wurtzite CoO(0001) with 5.7 bridging OH per nm² (a model of native cobalt oxide), reaction O-H* + MoO2Cl2 → O-MoO2Cl* + HCl at a full inhibitor layer of butylphosphonic acid (bound by BuPO3H2 → PC4H10O3* + H*; 2.8 per nm²), less one molecule per cell,, 1.40 nm² supercell, gas pressure 10 Pa
functional: transition-state theory on r2SCAN+rVV10
remark: not checked against measurements; with estimated vibrations
activation energy of the reaction from the adsorbed state, from the local Arrhenius slope at 400 °C: 0.75 eV
log₁₀ of the Arrhenius prefactor for the surface reaction starting from the adsorbed state, in s⁻¹, at 400 °C: 12.4
log10 of the rate constant from the adsorbed state in s⁻¹ at 400 °C: 6.8
log10 of the backward rate constant (s⁻¹) at 400 °C: 11.5
log10 of the fraction of impinging molecules that react at 400 °C: 0.0

clean molybdenum (110) surface, reaction ZnEt2 → C4H9Zn* + H* (by C-H scission; ZnEt2 = diethylzinc) at a full inhibitor layer of butanethiol (bound by BuSH → C4H9S* + ½ H2; 5.9 per nm²), less one molecule per cell,, 1.54 nm² supercell, gas pressure 10 Pa
functional: transition-state theory on optB88-vdW//r2SCAN+rVV10
remark: not checked against measurements; from a constrained structure, not a true saddle; other bonds change too; the top may be a constrained point on the way into the layer; with estimated vibrations
activation energy of the reaction from the adsorbed state, from the local Arrhenius slope at 250 °C: 0.37 eV
log10 of the rate constant from the adsorbed state in s⁻¹ at 250 °C: 8.5
log10 of the backward rate constant (s⁻¹) at 250 °C: 0.0
log10 of the fraction of impinging molecules that react at 250 °C: -4.3

distorted cubic TaN(100), bare, reaction Ta(NMe2)5 → Ta(NMe2)4* + NMe2* (Ta(NMe2)5 = pentakis(dimethylamido)tantalum), 1.54 nm² supercell, gas pressure 10 Pa
functional: transition-state theory on rev-vdW-DF2//r2SCAN+rVV10
remark: this method missed its lab check on sticking probabilities; a higher saddle may lie on the way; a structure isn't fully relaxed; its electronic state is in doubt; the adsorbed molecule has a nearly broken bond; the ideal slab's distortion is peculiar to this cell; the saddle covers only part of the step; the saddle may be that of another motion
activation energy of the reaction from the adsorbed state, from the local Arrhenius slope at 250 °C: 0.11 eV
log10 of the rate constant from the adsorbed state in s⁻¹ at 250 °C: 11.8

clean tungsten (110) surface, reaction Hf(NMe2)4 → C8H23HfN4* + H* (by C-H scission; Hf(NMe2)4 = tetrakis(dimethylamido)hafnium) at a full inhibitor layer of pinacolborane (bound by HBpin → BC6H12O2* + ½ H2; 2.7 per nm²), 1.48 nm² supercell, gas pressure 10 Pa
functional: transition-state theory on rev-vdW-DF2//r2SCAN+rVV10
remark: not checked against measurements; with estimated vibrations
activation energy of the reaction from the adsorbed state, from the local Arrhenius slope at 250 °C: 2.17 eV
log10 of the rate constant from the adsorbed state in s⁻¹ at 250 °C: -12.4
log10 of the fraction of impinging molecules that react at 250 °C: -26.2

clean ruthenium (10-10) surface, reaction Hf(NMe2)4 → C8H23HfN4* + H* (by C-H scission; Hf(NMe2)4 = tetrakis(dimethylamido)hafnium) at a full inhibitor layer of (dimethylamino)trimethylsilane (bound by SiMe3(NMe2) → SiC5H14N* + ½ H2; 2.2 per nm²), 0.92 nm² supercell, gas pressure 10 Pa
functional: transition-state theory on rev-vdW-DF2//r2SCAN+rVV10
remark: not checked against measurements; crowded by its periodic images; its electronic state is in doubt; r2SCAN+rVV10's magnetism here may be an artefact; with estimated vibrations
activation energy of the reaction from the adsorbed state, from the local Arrhenius slope at 250 °C: 0.71 eV
log10 of the rate constant from the adsorbed state in s⁻¹ at 250 °C: 1.6

bare Cu(111), reaction [C4H3S]* + Ru(tmm)(CO)3 → [C4H3S]Ru(tmm)(CO)2* + CO (Ru(tmm)(CO)3 = tricarbonyl(trimethylenemethane)ruthenium) at a full inhibitor layer of thiophene (bound by thiophene → C4H3S* + ½ H2; 4.7 per nm²), 1.48 nm² cell, gas at 10 Pa
functional: transition-state theory on r2SCAN+rVV10
remark: not checked against measurements; a higher saddle may lie on the way; from a constrained structure, not a true saddle; other bonds change too; the constraint may raise the top; with estimated vibrations
activation energy of the reaction from the adsorbed state, from the local Arrhenius slope at 250 °C: 2.25 eV
log₁₀ of the Arrhenius prefactor for the surface reaction starting from the adsorbed state, in s⁻¹, at 250 °C: 12.6
log10 of the rate constant from the adsorbed state in s⁻¹ at 250 °C: -9.1
log10 of the fraction of impinging molecules that react at 250 °C: -22.0

a-HfO2 slab with 6.7 surface OH per nm², reaction O-H* + HfCp(OMe)3 → O-Hf(OMe)3* + CpH (HfCp(OMe)3 = (cyclopentadienyl)trimethoxohafnium) at a full inhibitor layer of (dimethylamino)trimethylsilane (bound by SiMe3(NMe2) + H* → SiC3H9* + C2H7N; 2.5 per nm²), less one molecule per cell,, 1.19 nm² supercell, gas pressure 10 Pa
functional: transition-state theory on ωB97M-V//r2SCAN+rVV10
remark: not checked against measurements; one patch of a glass that a learned potential made; with estimated vibrations
activation energy of the reaction from the adsorbed state, from the local Arrhenius slope at 250 °C: 0.99 eV
log10 of the rate constant from the adsorbed state in s⁻¹ at 250 °C: 2.5
log10 of the backward rate constant (s⁻¹) at 250 °C: -4.5
log10 of the fraction of impinging molecules that react at 250 °C: -4.1

dried amorphous SiO2, with strained, exposed Si and 1.4 free OH per nm², reaction Ru(EtCp)2 → RuC14H17* + H* (Ru(EtCp)2 = bis(ethylcyclopentadienyl)ruthenium) at a full inhibitor layer of (dimethylamino)trimethylsilane (bound by SiMe3(NMe2) → SiC3H9* + C2H6N*; 0.7 per nm²), 1.45 nm² cell, gas at 10 Pa
functional: transition-state theory on rev-vdW-DF2//r2SCAN+rVV10
remark: not checked against measurements; an unconfirmed saddle; one patch of a glass that a learned potential made; the slab has a lower form; with estimated vibrations
activation energy of the reaction from the adsorbed state, from the local Arrhenius slope at 250 °C: 1.97 eV
log10 of the rate constant from the adsorbed state in s⁻¹ at 250 °C: -7.9
log10 of the backward rate constant (s⁻¹) at 250 °C: 3.0
log10(r_fwd / s⁻¹) per site at 250 °C, reverse reaction neglected: -13.8

pristine TiN(100), reaction NiCp2 → Ni(C5H5)* + C5H5* (NiCp2 = bis(cyclopentadienyl)nickel), 1.16 nm² supercell, gas pressure 10 Pa
functional: transition-state theory on r2SCAN+rVV10
remark: this method missed its lab check on sticking probabilities; from a constrained structure, not a true saddle; the adsorbed molecule has a nearly broken bond; with estimated vibrations
activation energy of the reaction from the adsorbed state, from the local Arrhenius slope at 250 °C: 0.50 eV
log₁₀ of the Arrhenius prefactor for the surface reaction starting from the adsorbed state, in s⁻¹, at 250 °C: 13.1
log10 of the rate constant from the adsorbed state in s⁻¹ at 250 °C: 8.3

a-MoO3 with 4.1 OH/nm² (Mo native oxide model), reaction C6H6N* + H2 → aniline + H* at a full inhibitor layer of aniline (bound by aniline + OH* → C6H6N* + H2O; 2.7 per nm²), 1.46 nm² supercell, gas pressure 10 Pa
functional: transition-state theory on optB88-vdW//r2SCAN+rVV10
remark: r2SCAN+rVV10 missed its lab check on layers' densities and losses; a lower path may exist; a structure isn't fully relaxed; one patch of a glass that a learned potential made
activation energy of the reaction from the adsorbed state, from the local Arrhenius slope at 250 °C: 1.87 eV
log10 of the rate constant from the adsorbed state in s⁻¹ at 250 °C: -8.2
log10 of the backward rate constant (s⁻¹) at 250 °C: 1.9
log10 of the fraction of impinging molecules that react at 250 °C: -20.3

amorphous Al2O3 with 7.2 OH per nm², reaction O-[C6H12BO2]* + MoCl5 → O-MoCl4* + [C6H12BO2]Cl at a full inhibitor layer of pinacolborane (bound by HBpin + H* → BC6H12O2* + H2; 2.7 per nm²), less one molecule per cell,, 1.11 nm² cell, gas at 10 Pa
functional: transition-state theory on r2SCAN+rVV10
remark: not checked against measurements; an unconfirmed saddle; one patch of a glass that a learned potential made; the slab has a lower form; with estimated vibrations
activation energy of the reaction from the adsorbed state, from the local Arrhenius slope at 400 °C: 1.14 eV
log₁₀ of the Arrhenius prefactor for the surface reaction starting from the adsorbed state, in s⁻¹, at 400 °C: 14.0
log10 of the rate constant from the adsorbed state in s⁻¹ at 400 °C: 5.5
log10 of the backward rate constant (s⁻¹) at 400 °C: 10.1
log10 of the fraction of impinging molecules that react at 400 °C: -3.5

Si(100)-(2×1), with one OH and one H on each dimer, and every OH on the same side of the row, reaction Ru(tmm)(CO)3 → Ru(tmm)(CO)2* + CO (Ru(tmm)(CO)3 = tricarbonyl(trimethylenemethane)ruthenium) at a full inhibitor layer of (dimethylamino)trimethylsilane (bound by SiMe3(NMe2) + H* → SiC3H9* + C2H7N; 3.4 per nm²), less one molecule per cell,, 1.18 nm² cell, gas at 10 Pa
functional: transition-state theory on HSE06-D3(BJ)//r2SCAN+rVV10
remark: not checked against measurements; from a constrained structure, not a true saddle; with estimated vibrations
activation energy of the reaction from the adsorbed state, from the local Arrhenius slope at 250 °C: 1.99 eV
log10 of the rate constant from the adsorbed state in s⁻¹ at 250 °C: -5.9
log10 of the backward rate constant (s⁻¹) at 250 °C: 11.2
log10 of the fraction of impinging molecules that react at 250 °C: -17.0